Calculated properties

Formula & Symmetry & Case & Method & Remark & Result \\
\hline
B-Ta2O5 & C2/c & Ti on Ta's site & DFT (r2SCAN) & this charge state isn't settled & distance from the Ti atom to its nearest neighbour, O (charge +1) 1.79 Å; displacement of the Ti atom from the lattice site (charge +1) 0.21 Å \\
ferroelectric LiNbO3 & R3c & interstitial Ti & hybrid DFT (HSE06) & this charge state isn't settled & distance from the Ti atom to its nearest neighbour, O (charge +2) 1.97 Å \\
cubic Sc2O3 & Ia-3 & Ti on Sc's site, on the 8a site with 6 O neighbours at a mean 2.12 Å & hybrid DFT (HSE06) & - & distance from the Ti atom to its nearest neighbour, O (charge +1) 1.97 Å; displacement of the Ti atom from the lattice site (charge +1) 0.01 Å; distance from the Ti atom to its nearest neighbour, O (charge 0) 2.08 Å; displacement of the Ti atom from the lattice site (charge 0) 0.00 Å; distance from the Ti atom to its nearest neighbour, O (charge -1) 2.18 Å; displacement of the Ti atom from the lattice site (charge -1) 0.00 Å \\
ferroelectric lithium metatantalate & R3c, No. 161 & interstitial titanium & DD-RSH-CAM & the guest may have taken a host atom's site & distance from the Ti atom to its nearest neighbour, O (charge +4) 1.89 Å; distance from the Ti atom to its nearest neighbour, O (charge +3) 2.00 Å; distance from the Ti atom to its nearest neighbour, O (charge +1) 2.11 Å; distance from the Ti atom to its nearest neighbour, O (charge 0) 2.09 Å \\
orthorhombic lead(II) zirconate & - & zirconium-site titanium & hybrid DFT (HSE06) & this charge state isn't settled & distance from the Ti atom to its nearest neighbour, O (charge -3) 1.98 Å; displacement of the Ti atom from the lattice site (charge -3) 0.03 Å \\
alpha-aluminum(III) oxide & R$\bar{3}$c, No. 167 & interstitial titanium & hybrid DFT (HSE06) & - & distance from the Ti atom to its nearest neighbour, O (charge +2) 2.02 Å; distance from the Ti atom to its nearest neighbour, O (charge +1) 2.07 Å; distance from the Ti atom to its nearest neighbour, O (charge 0) 2.14 Å \\